Computed values

amorphous Ga-Zn oxide (Ga:Zn = 2:1), O atom (bonded to 2 Ga and 1 Zn; 1.81 Å from the defect) at an O vacancy with one H 4.1 Å away (charge -1; as H on metal; the missing O was bonded to 2 Ga and 1 Zn; the metals nearest to the vacant site are Zn at 1.3 Å, Ga at 1.4 Å, Ga at 2.5 Å, Ga at 3.3 Å and Ga at 3.7 Å) by LAK on r2SCAN geometries (remark: such values missed their lab check; a learned potential made the glass; metals trap two of the electrons; includes a lasting rearrangement of the glass) -> C_Q (e²qQ/h) of ¹⁷O 4.80 MHz
titanium trialuminide (TiAl₃) in I4/mmm, Br bound to the Al vacancy, most favorable of the nonequivalent Al sites, Br surrounded by 4 Ti and 8 Al atoms by r2SCAN -> Bader charge on Br -1.02 e, volume of the Br atom's Bader basin 21.0 Å³